DFT results

Compound; Space group; System; Functional; Remark; Result
LiNa2CuO2; I4/mmm, tetragonal; -; PBEsol; -; energy of formation -1.2 eV/atom
ordered Ga0.2Al0.8N; I4/m, tetragonal; +1.5% [001] uniaxial strain, lateral dimensions fixed; AK13; -; calculated smallest direct gap 4.605 eV
La2OSeF2; R-3m, rhombohedral; -; AM05; -; calculated band gap 2.7 eV
Y2C3N6; C2/m, monoclinic; (001) biaxial strain, ε = -1.5%; PET-OMAD-S (machine-learned potential); -; lowest optical phonon at the zone centre (negative if imaginary) 109.7 cm⁻¹
Zr4Sc2C3; C2/m, monoclinic; -; r²SCAN; -; energy of formation -0.7 eV/atom
NbGe; P213; -; PET-OMat-S (machine-learned potential); -; volume 17 Å³/atom
NaICl; P1; -; AM05; doubtful: it includes the strain energy of another functional's geometry; energy of formation -1.1 eV/atom
Hf2RuPd; Fm-3m, cubic; -; HSE06; -; energy of formation -0.8 eV/atom
Cd2Be2S3Se; R3m, rhombohedral; -; PET-OMat-S+D3(BJ) (machine-learned potential); -; lowest optical phonon at the zone centre (negative if imaginary) 29.26 cm⁻¹
WMoN2; Amm2; -; HISS; -; density of states within about 0.2 eV of the Fermi level 0.436 states/eV per atom
MnZn2CoSe4; P-42m, tetragonal; -0.75% uniaxial strain parallel to [001]; PBEsol+SOC; -; net moment 0.9 μB/atom
Nb2Pd; P4/nmm, tetragonal; -; r²SCAN; -; phonon-limited resistivity at 300 K 22 μΩ cm
InGeTe2; R-3m; -1.5% biaxial strain in the (0001) plane; rev-vdW-DF2; -; "density of states within about 0.2 eV of the Fermi level 0.436 states/eV per atom; mean Fermi velocity 7.020 10⁵ m/s; mean in-plane stress, positive in tension -0.941 GPa"
Cu3VS3Se; R3m; +1.5% uniaxial strain along [11-20], other dimensions held; r²SCAN; without LO-TO splitting; top optical phonon 445 cm-1
Ag3BiSe4; P-43m, cubic; -; r²SCAN; -; "density 6.233 g/cm³; mean distance to the nearest neighbour 2.625 Å; lattice constant a 6.092 Å; mean distance from the Bi site to its 4 nearest neighbours 2.724 Å"
BeCdSe2; Cm, monoclinic; 1 GPa; r²SCAN; without LO-TO splitting; top optical phonon 505 cm-1